Computed values

LDA run on gadolinium-doped tetragonal HfO2 (space group P42/nmc) with Gd on 6.25% of its cation sites and compensating vacancies on 1.56% of its O sites, epitaxially strained to the (111) plane of the polar phase at +1% biaxial strain, in its own lowest-energy orientation, single Hf30Gd2O63 SQS (remark: the same calculation in r2SCAN+rVV10 missed its lab check; the tetragonal cell is distorted, and is tetragonal only on average) finished: mean static permittivity (at fixed strain) = 30.7, static permittivity normal to the film (at fixed strain, with its fourfold axis at about 55° to the film's normal) = 26.4, lowest principal static permittivity (at fixed strain) = 20.5, middle principal static permittivity (at fixed strain) = 31.1, highest principal static permittivity (at fixed strain) = 40.4
r2SCAN+rVV10//rev-vdW-DF2 run on NiCp2 adsorbed on Ni(111) (remark: the same calculation in rev-vdW-DF2 missed its lab check on binding energies) finished: harmonic free energy of adsorption at 10 Pa (200 °C) = -0.36 eV, harmonic free energy of adsorption at 10 Pa (300 °C) = -0.09 eV, harmonic free energy of adsorption at 10 Pa (400 °C) = 0.17 eV
transition-state theory on HSE06-D3(BJ)//r2SCAN+rVV10 run on non-crystalline TiO2 with 4.1 surface OH groups per square nanometer, tricarbonyl(trimethylenemethane)ruthenium adsorbed on a full inhibitor layer of butylphosphonic acid (bound by BuPO3H2 + OH* → PC4H10O3* + H2O; 3.4 per nm²), surface cell area 1.46 nm², p = 10 Pa (remark: not checked against measurements; one patch of a glass that a learned potential made; with estimated vibrations) finished: log10 of the equilibrium fractional coverage by the intact molecule, ignoring reactions (250 °C) = -7.2
r²SCAN run on amorphous ternary oxide containing indium and zinc in a mole ratio of 1 to 3, Zn atom (bonded to 4 O; 2.99 Å from the defect) at an O vacancy (charge +2; the missing O was bonded to 2 In and 2 Zn; nearest metals Zn at 1.8 Å, Zn at 2.4 Å, In at 2.6 Å, Zn at 2.6 Å and In at 2.7 Å) (remark: not checked against measurements; a learned potential made the glass; without the cell's charged background, about 0.2 eV higher per unit of positive charge; with the core hole its sign may differ) finished: initial-state Zn 1s binding-energy shift (relative to its element's mean in the defect-free film) = 0.09 eV, initial-state Zn 1s binding-energy shift (relative to the same atom without the defect) = -0.06 eV
r2SCAN on r2SCAN+rVV10 geometries run on hydroxylated α-Al2O3(0001), with 15.3 bridging OH per nm², F atom (bonded to Ta; accepting an H bond from O; one of 5 alike) of intact adsorbed TaF5, coverage 0.73 per nm² (remark: a bond of the surface opens) finished: Bader charge of F (ground state) = -0.67 e, Bader charge of F (with the core hole, counting its charge) = 0.04 e, adsorbate's gain of Bader electrons with the core hole (which overstates the charge transfer) = 0.13, range of the initial-state F 1s shifts over the like atoms (highest less lowest) = 0.13 eV
ωB97M-V//ωB97X-D3(BJ) run on gas-phase dissociative electron attachment e⁻ + TiCp → Ti + Cp⁻ (remark: not checked against measurements; a ground state's spin is unsure) finished: thermochemical threshold energy at 0 K = 1.60 eV
HSE06 ΔSCF on r2SCAN+rVV10 geometries run on amorphous InGaZnO4 with 6.9 OH per nm², surface Ga atom (bonded to 3 O, and to O of the adsorbate; 1.3 Å below the adsorbate-free surface's top heavy atom) beside intact adsorbed CO2, coverage 0.86 per nm² (remark: its lab check passed, but had no case like this; one small patch, and a learned potential made the glass; the surface is metastable, as it has a lower form; at best metastable, as a reacted form is lower; a bond of the surface opens) finished: core-level Ga 2p3/2 binding-energy shift (relative to the substrate's own line) = 0.75 eV
transition-state theory on RPBE//r2SCAN+rVV10 run on clean Si(001)-2×1, calculated in a cell of four dimers, reaction AsH3(g) → AsH2* + H* (dissociative adsorption) at the two atoms of one dimer (bare Si and bare Si), 1.18 nm² cell (remark: r2SCAN+rVV10 missed its lab check on barriers) finished: log10 of the rate constant of crossing the barrier in s⁻¹ (from the adsorbed state, 800 °C) = 10.5, log10 of the rate constant of crossing the barrier in s⁻¹ (from the adsorbed state, 1000 °C) = 10.8